First-principles data

DFT (LDA) predicts that Ag2PbS3 (space group Cmc21) has a volume of 24 Å³ per atom.

PET-MAD-S 1.6 (machine-learned potential) predicts that VMoP₂ (space group Pmc2₁) has a volume of 14 Å³ per atom.

DFT (r2SCAN) predicts that SrTa₂S₆ (space group P-31m) has a volume of 25 Å³ per atom.

DFT (LDA) gives MoBiAs (space group Cmc2₁) a volume of 20 Å³ per atom.